crystal & symmetry & system & theory & calculated band gap [eV] \\
\hline
Al6 Nb1 Ta1 & No. 123 & 1 + 1 superlattice & PBEsol & 0.00 \\